trigonal Co$_2$Ga$_3$ (P-3m1), uniaxial strain ∥ [0001]: -1%; DFT-PBEsol; volume per atom 13.4 Å^3/atom